With optB86b-vdW on r2SCAN geometries, we obtain for vacancy-assisted Mg migration in ruthenium monoaluminide (No. 221) (at an Al lattice site with a paired Al vacancy, rich limits bounded by the pure elements or by spontaneously forming vacancies, no competing compounds included) (remark: the same calculation in r2SCAN missed its lab check; a structure wasn't relaxed in its final electronic state; an upper bound; the vacancy wasn't relaxed in its final electronic state; diffusion in real samples may be far faster) an activation energy of diffusion with equilibrium vacancies (Ru-rich) of 5.40 eV and an activation energy of diffusion with equilibrium vacancies (Al-rich) of 6.66 eV.
With ωB97M-V//ωB97X-D3(BJ), we obtain for I-atom loss on electron ionization of gaseous WO2I2 (products: WO2I⁺ + I + 2 e⁻) (remark: not checked against measurements) a thermochemical threshold energy at 0 K of 12.29 eV.
Calculations on a C atom (bonded to 2 O and C, and to Mo of the surface) of intact adsorbed acetic acid on bare (110)-oriented molybdenum surface (adsorbate coverage of 0.89 per nm²) with r2SCAN on r2SCAN+rVV10 geometries yield a Bader charge of C (ground state) of 0.62 e, a Bader charge of C (with the core hole, counting its charge) of -0.13 e and an adsorbate's gain of Bader electrons with the core hole (which overstates the charge transfer) of 0.69.
Calculations on monoclinic Hf0.5Zr0.5O2, space group P21/c, doped with zinc (3.12% of cation sites) and containing 1.56% compensating oxygen vacancies (zero pressure, one Zr16Hf15ZnO63 SQS) with GGA-PBEsol (remark: not checked against measurements) yield an energy relative to the polar Pca21 phase of -54.5 meV per formula unit.
Calculations on the CF3CF2CO⁺ + F dissociation pathway of isolated C2F5COF⁺ (parent molecule: pentafluoropropionyl fluoride) with ωB97M-V//ωB97X-D3(BJ) (remark: not checked against measurements) yield a dissociation energy at 0 K of 1.55 eV.
With BEEF-vdW on rescaled rev-vdW-DF2 geometries, we obtain for Si-terminated tetragonal WSi2(112) with one W atom 5.1 Å below the surface replaced by Sb (remark: the same calculation in rev-vdW-DF2 missed its lab check on pure metals) a substitution energy (Sb taken from gaseous SbH3 minus 3/2 H2, W returned to solid W) of 3.91 eV.
Calculations on an ordered monolayer of the carboxylic acid C9H18O2 (R-COOH → RCOO* + H*, R = octyl, H* on a surface anion) on pristine (-111) facet of monoclinic-phase HfO2 with optB88-vdW on rev-vdW-DF2 geometries (remark: not checked against measurements; a small difference, which magnifies errors) yield a reaction energy per added molecule (on going from 2.29 to 4.58 per nm², negative if favourable) of -2.5 eV.
Calculations on a cluster of 6 Au atoms on adsorbate-free Ge(100) in the p(2×2) buckled-dimer reconstruction (putative global minimum, unreacted with the surface) with HSE06+D3(BJ)//r2SCAN+rVV10 (remark: the same calculation in r2SCAN+rVV10 missed its lab check; rests on an intact structure that is metastable against reacting with the surface) yield a binding energy per atom against free atoms (positive if bound) of 3.18 eV and an energy to split into adsorbed clusters of 4 and 2 atoms of 1.09 eV.
With GGA-PBEsol, we obtain for a freestanding 2.97-nm-thick (0001)-oriented thin film of cobalt metal (No. 194) (15 atomic layers thick, [11-20] transport at 300 K, states projected onto atom-centered spheres) a share of the ballistic conductance (layer 7 from the top) of 6.6 % and a share of the ballistic conductance (layer 8 from the top) of 6.6 %.
Calculations on NH3 adsorbed on Si/Ti-terminated Ti5Si3(0001) (slab area 1.44 × 10⁻¹⁴ cm² per cell) with harmonic free energies on r2SCAN+rVV10//rev-vdW-DF2 (remark: not checked against measurements; rough, and ignores reactions) yield an equilibrium coverage (200 °C, under 10 Pa of NH3) of 2.8 per nm², an equilibrium coverage (300 °C, under 10 Pa of NH3) of 0.0 per nm² and an equilibrium coverage (400 °C, under 10 Pa of NH3) of 0.0 per nm².
With r2SCAN+rVV10 on rev-vdW-DF2 geometries, we obtain for an ordered monolayer of the alcohol C8H18O (R-OH → RO* + ½ H2, R = octyl) on bare Cu(111) (3.64 molecules per nm², 1 per cell) (remark: this kind of calculation missed its lab check; such changes were mostly too negative) a change in work function on coating of -1.55 eV.
Calculations on an O atom (bonded to 2 In and 2 Zn at 1.97 to 2.20 Å) in amorphous InGaZnO4 quenched at 270 K/ps (no defects, quench #5) with r²SCAN (remark: such values missed their lab check; a learned potential made the glass) yield a quadrupole coupling C_Q of ¹⁷O of -2.56 MHz and a field-gradient asymmetry η of 0.85.
With ωB97M-V//ωB97X-D3(BJ), we obtain for the gas-phase dissociation Mo(CO)2(NO)⁻ → Mo(CO)2 + NO⁻ (remark: not checked against measurements; unsure, as CCSD(T) disagrees; the double hybrid and the other functionals disagree; a ground state's spin is unsure) a dissociation energy at 0 K of 3.91 eV.
With CCSD(T)//ωB97X-D3(BJ), we obtain for the gas-phase dissociation GeMeBr2 → GeMeBr + Br (remark: not checked against measurements) a bond dissociation energy at 0 K of 1.99 eV.
With PBEsol with a finer k-mesh on r2SCAN+rVV10 geometries, we obtain for a shorted capacitor of wurtzite Al0.86Sc0.14N (0001) between Pt(111) electrodes (8 cation planes thick, ordered alloy with zigzag chains of the rarer cation, fcc Pt strained to fit the film, abrupt single-domain model) (remark: the same calculation in HSE06 missed its lab check) an electron barrier (interface that the polarization points away from) of 2.10 eV, an electron barrier (interface that the polarization points toward) of 2.31 eV, a hole barrier (interface that the polarization points away from) of 1.33 eV and a hole barrier (interface that the polarization points toward) of 1.13 eV.
With r²SCAN, we obtain for interstitial Si in Rh2Si (Pnma) (remark: this method missed its lab check on diffusion in compounds) a migration barrier (along a) of 0.72 eV, an activation energy of diffusion, formation plus migration (along a, stoichiometric crystal at 300 °C) of 4.70 eV, a migration barrier counted from the lowest metastable state on its path (along a) of 0.52 eV, a migration barrier (along b) of 0.38 eV, an activation energy of diffusion, formation plus migration (along b, stoichiometric crystal at 300 °C) of 4.36 eV and a migration barrier (along c) of 1.06 eV.
Calculations on a surface Al atom (bonded to 6 Al, and to Cl of the adsorbate; 0.4 Å above the adsorbate-free surface's top heavy atom) beside adsorbed atomic Cl on bare (111)-oriented aluminum surface (adsorbate coverage of 0.91 per nm²) with r2SCAN ΔSCF on r2SCAN+rVV10 geometries (remark: its lab check passed, but had no case like this) yield a core-level Al 2p3/2 binding energy (from the Fermi level, calibrated to one measured line) of 73.02 eV, a core-level Al 2p3/2 binding-energy shift (relative to the substrate's own line) of 0.37 eV, an initial-state part of the Al 2p3/2 shift (relative to the substrate's own line) of 0.30 eV and a final-state (screening) part of the Al 2p3/2 shift (relative to the substrate's own line) of 0.07 eV.
Calculations on gaseous S3⁺ (doublet, rearranged, cation of: trisulfur) with ωB97X-D3(BJ) yield a least positive Hirshfeld charge on one S atom of 0.23 e, a most positive Hirshfeld charge on one S atom of 0.39 e, a lowest Hirshfeld spin population on one S atom of 0.00 and a highest Hirshfeld spin population on one S atom of 0.50.
With harmonic transition-state theory on RPBE//rev-vdW-DF2, we obtain for SiH4* → SiH3* + H* on the Ni/Si-terminated NiSi(010) surface (lattice parameters b < a < c) (remark: a pose with a barely broken bond is lower) a log10 of the backward rate constant in s⁻¹ (300 °C, per site at unit coverages) of 7.3.
Calculations on the reaction C5H13O2Si* + H2 → C5H14O2Si + H* at a full inhibitor layer of trimethoxy(propyl)silane (bound by Si(nPr)(OMe)3 + H* → SiC5H13O2* + CH4O; 1.6 per nm²) on a-Ta2O5 (4.7 OH/nm²) (1.27 nm² of surface per supercell) with r2SCAN+rVV10 (remark: this method missed its lab check on layers' densities and losses; one patch of a glass that a learned potential made; the slab has a lower form) yield an activation barrier (from the adsorbed state) of 2.36 eV, a transition-state energy (relative to the separated reactants) of 2.30 eV, a reaction energy (from the separated reactants to the adsorbed products) of 1.33 eV, a reaction energy (from the separated reactants to the separated products) of 2.51 eV and a desorption energy of the gaseous product of 1.18 eV.
With r2SCAN+rVV10, we obtain for a free-standing (001) film of 6 cation layers cut from θ (C2/m) Al2O3 (indexed on a 11.8 × 2.9 × 5.6 Å cell, 2×1 cell, with 2 HCl taken up on each face per 34 Å² cell) (remark: not checked against measurements) a mean cation Bader charge in cation layer 1 (counted from the surface, mean of both faces) of 2.50 e, a mean cation Bader charge in cation layer 2 (counted from the surface, mean of both faces) of 2.50 e and a mean cation Bader charge in cation layer 3 (counted from the surface, mean of both faces) of 2.50 e.
Calculations on the reaction Ru(chd)* → Ru* + chd* on Ru(10-11) (chd: 1,3-cyclohexadiene) with harmonic transition-state theory on optB88-vdW//rev-vdW-DF2 (remark: the same calculation in rev-vdW-DF2 missed its lab check on barriers; DFT didn't follow the whole path) yield a log10 of the forward rate constant in s⁻¹ (200 °C) of -0.3, a log10 of the forward rate constant in s⁻¹ (300 °C) of 2.0, a log10 of the forward rate constant in s⁻¹ (400 °C) of 3.6 and a log10 of the backward rate constant in s⁻¹ (300 °C, per site at unit coverages) of 1.7.
With ωB97M-V//ωB97X-D3(BJ), we obtain for the reaction Co(O2CH)2(g) + e⁻ → Co(O2CH)⁺(g) + O2CH(g) + 2e⁻ (remark: not checked against measurements) a thermochemical threshold energy at 0 K of 12.51 eV.
With RPBE, we obtain for the impurity-diffusion jump of one gallium atom into a neighboring niobium vacancy in columbium (No. 229) (2.86 Å hop along (0.5, 0.5, 0.5) in fractional coordinates) (remark: not checked against measurements) an energy barrier of 0.60 eV.
With DFT-LDA, we obtain for o-HfO2:Ce (Pca2₁, 6.25% of cations) with the dopants filling successive neighbouring cation planes stacked along [010] (lowest unconstrained ferroelectric switching pathway identified for 32 f.u., Hf30Ce2O64 supercell, zero external stress) (remark: not checked against measurements) a switching barrier of 60.5 meV per formula unit.
Calculations on antipolar orthorhombic (Pbca) ZrO2 with Gd on 6.25% of the cation sites and compensating vacancies on 1.56% of the O sites (clamped to the polar phase's (111) plane at -2% biaxial strain, in its own lowest orientation, one quasi-random Zr30Gd2O63 cell) with HSE06 on r2SCAN+rVV10 geometries (remark: not checked against measurements; the polar phase is strongly distorted; 4f levels left out) yield a highest filled level relative to the polar Pca21 film's (aligned at the anions) of -0.12 eV and a lowest empty level relative to the polar Pca21 film's (aligned at the anions) of -0.69 eV.
With HSE, we obtain for Ti at an interstitial site in ZB gallium monoarsenide (ground-state configuration along the migration path) (remark: the same calculation in r2SCAN missed its lab check) a lowest principal value of the elastic dipole (positive if it expands the crystal) (charge +2, Fermi level at the valence band top) of 6.9 eV, a middle principal value of the elastic dipole (positive if it expands the crystal) (charge +2, Fermi level at the valence band top) of 6.9 eV and a highest principal value of the elastic dipole (positive if it expands the crystal) (charge +2, Fermi level at the valence band top) of 7.8 eV.
Calculations on a two-atom system of uncharged Ga and Te in free space (lowest electronic state found, relative to the separated-atom limit) with scalar-relativistic ωB97M-V (remark: not checked against measurements) yield an interaction energy (0.8 Å apart) of 469.6 eV, an interaction energy (0.9 Å apart) of 285.8 eV, an interaction energy (1 Å apart) of 175.6 eV, an interaction energy (1.1 Å apart) of 110.1 eV, an interaction energy (1.2 Å apart) of 70.34 eV and an interaction energy (1.3 Å apart) of 45.37 eV.
With HSE06-D3(BJ)//r2SCAN+rVV10, we obtain for amorphous SiO2 with 4.1 F per nm² (1.45 nm² cell) (remark: one edge is a state of the slab's back; one patch of a glass that a learned potential made) a highest occupied level of the slab (relative to vacuum) of -9.99 eV and a lowest unoccupied level of the slab (relative to vacuum) of -2.28 eV.
Calculations on a two-atom system of uncharged He and B in free space (lowest-energy electronic solution found, head-on encounter, energy as ECM) with scalar-relativistic Hartree-Fock (remark: not checked against measurements) yield a distance of closest approach (at 1 eV) of 1.603 Å, a distance of closest approach (at 3 eV) of 1.102 Å, a distance of closest approach (at 10 eV) of 0.753 Å, a distance of closest approach (at 30 eV) of 0.558 Å, a distance of closest approach (at 100 eV) of 0.3647 Å and a distance of closest approach (at 300 eV) of 0.2078 Å.
With r2SCAN+rVV10, we obtain for the reaction Si-O + HCl → Si-Cl + H-O of one molecule with one Si-O bond in non-crystalline silicon oxycarbide containing 9 atom % C but no H (simulation cell Si42C10O64) (selected typical bond: 1.66 Å, target Si coordination: 3 O and 1 C, leaving O coordination: 2 Si, bond angle at that O: 129°, reported for the reaction's final state) (remark: the glass is a bond-switching model) a Bader charge of the attacked Si of 3.08 e, a Bader charge of the leaving O of -1.48 e, a Bader charge of the molecule's Cl of -0.74 e and a Bader charge of the transferred H of 0.67 e.
Calculations on an ordered monolayer of the amine C6H7N (R-NH2 → RNH2*, R = phenyl) on pristine anatase TiO2(101) (surface density 3.45 molecules per nm², 2 in each cell) with BEEF-vdW on rev-vdW-DF2 geometries (remark: this kind of calculation missed its lab check; such changes were mostly too negative) yield a change in work function on coating (the step in the vacuum level, with no band bending) of -1.74 eV.